First-principles data

r2SCAN+rVV10 predicts that Rb4BeNb2Te8 (space group P-1, triclinic) has a mean surface energy of the equilibrium shape of 0.19 J/m², a share of the equilibrium shape on its main form of face of 29 %, a flatness of the equilibrium shape of 1.13, an elongation of the equilibrium shape of 1.31, a sphericity of the equilibrium shape of 0.87 and a formation energy of a 5 nm particle of -0.720 eV per atom.
DFT-r2SCAN gives a (100)-oriented surface of La2ZnP4 (space group P21, monoclinic) an ionization energy of 3.06 eV.
r2SCAN+rVV10 gives CsCuSiS3 (space group C2/m, monoclinic) a bulk modulus of 14 GPa.
G₀W₀@r2SCAN (with r2SCAN's spin-orbit coupling added) gives LaYS4 (space group P21) a calculated least direct gap by G0W0 with spin-orbit coupling of 2.01 eV and a calculated excess of the least direct gap over the band gap by G0W0 with spin-orbit coupling of 0.76 eV.
HSEsol predicts that Mg7Be15Ga2Te24 (space group P1, triclinic) has a volume of 25.4 Å³/atom.
DFT-HSE06 gives AgAlO2 (space group P63/mmc) a calculated least direct gap of 4.09 eV and a calculated band gap with spin-orbit coupling of 2.84 eV. When AgAlO2 (orthorhombic β, Pna21) is measured, the band gap is 2.95 eV.
r2SCAN+U predicts that Li4Fe3Cr3V2O16 (space group P-1) has a net magnetic moment of 0.00 μB/atom.
r2SCAN+rVV10 predicts that MgCd2Te3 (space group Cmc21) has a volume of 34.2 Å³/atom.
DFT-r2SCAN gives CaFe2B4 (space group Immm) a formation energy of -0.14 eV/atom.
r2SCAN+rVV10 predicts that HgZn2BeTe4 (space group P-42m, tetragonal) has a shear modulus of 23 GPa and a Young's modulus of 61 GPa.
DFT-r2SCAN gives the (132) surface of Pd3Au3Zn2Al4 (space group Immm) a work function of 4.80 eV.
DFT-r2SCAN gives Co3PtCu2 (space group P-3m1, trigonal) a formation energy of -0.02 eV/atom.
DFT-r2SCAN gives V2Ag6C (space group P-3m1) a net magnetic moment of 0.00 μB/atom.
DFT-r2SCAN gives a (116)-oriented surface of NdCo2Si2 (space group I4/mmm, tetragonal) (no spin) a surface energy of 1.83 J/m2.
r2SCANh predicts that Mg23CdN16 (space group P1) has a formation energy of -0.86 eV/atom.
DFT-HSE06 predicts that SrRu8O20 (space group P-421m, tetragonal) has a calculated band gap of 0.51 eV.
DFT-r2SCAN predicts that rutile-type ZrO2 (space group P42/mnm, tetragonal) has a net magnetic moment of 0.00 μB/atom.
DFT-HSE06 gives C51S (space group R3, rhombohedral) a density of 3.58 g/cm³ and an energy above competing phases of 278 meV/atom.
r2SCAN+U gives Cu2ScO4 (space group C2/c, monoclinic) a bulk modulus of 185 GPa.
DFT-HSE06 predicts that PbBi6O4(PO4)4 (space group P-1, triclinic) has a formation energy of -1.81 eV/atom.
DFT-r2SCAN gives Ta13Sn2C12 (space group P-3m1, trigonal) a volume of 12.7 Å³/atom.
the study of adsorption in BEEF-vdW (on RPBE's structures) gives a (11-20)-oriented surface of millerite (NiS) (slab: large) a spread of the adsorption energy of H over BEEF-vdW's ensemble of 0.11 eV, a spread of the adsorption energy of S over BEEF-vdW's ensemble of 0.20 eV and a spread of the adsorption energy of H less that of S over BEEF-vdW's ensemble of 0.25 eV.
r2SCAN+rVV10 gives a neutral Te vacancy in Na16Hg3Te8 (space group I4/mmm) a change of the net moment by a vacancy of 0.00 μB.
DFT-r2SCAN gives Hf2SnO5 (space group P-1, triclinic) a net magnetic moment of 0.00 μB/atom.
DFT-r2SCAN gives Hf6Ta3Sn4C6 (space group R-3m, rhombohedral) a volume of 15.7 Å³/atom.
DFT-r2SCAN gives Ga2TiO5 (space group Pnma, orthorhombic) a bulk modulus of 196 GPa.
DFT-r2SCAN gives In2SiB6O12 (space group R-3, rhombohedral) a density of 3.60 g/cm³, an energy above competing phases of 88 meV/atom and a cohesive energy of 6.16 eV/atom.
the study of a defect in DD-RSH-CAM (with r2SCAN's lattice and size correction) predicts that hydrogen at an interstitial site in wolframite-type MgWO4 (space group P2/c, monoclinic) has a formation energy of interstitial H⁺ at the valence-band top, from H2 gas, by DD-RSH-CAM of -3.71 eV.
r2SCAN+rVV10 gives MgSnTe2 (space group R-3m) a density of 5.67 g/cm³, an energy above competing phases of 54 meV/atom, a cohesive energy of 3.18 eV/atom and a states at Fermi level of 0.02 per eV per atom.
DFT-r2SCAN gives the (110) surface of Ti7Ru3Pt6N3 (space group Pm-3m) a surface energy of 2.59 J/m2.
DFT-HSE06 gives AlVN2 (space group P63/mmc, hexagonal) a calculated least direct gap of 1.83 eV.
r2SCAN+rVV10 gives montroydite (HgO) (space group Pnma, orthorhombic) a density of 11.23 g/cm³ and a cohesive energy of 2.24 eV/atom. Experimentally, it has a density of 11.14 g/cm³ (293 K, red form) and a cohesive energy of 400 kJ/mol (heats of formation).